First-principles data

Compound & Space group & System & Functional & Remark & Result \\
\hline
ordered Hf0.5Zr0.5O2 & P-4m2, #115 & [110] axis strained uniaxially by +0.8% & DFT-LDA & - & calculated band gap 4.16 eV \\
GaAl3N4 & P-43m & - & r2SCAN meta-GGA & without LO-TO splitting & highest zone-center phonon 725 cm-1 \\
InGa3As3Sb & Amm2, #38 & shear strain of +1.5% between the [010] and [100] directions & DFT (PBEsol) & without LO-TO splitting & highest zone-center phonon 254 cm-1 \\
Bi3InTe6 & - & two-dimensional crystal & HSE06@PBE & doubtful & electron affinity 4.69 eV \\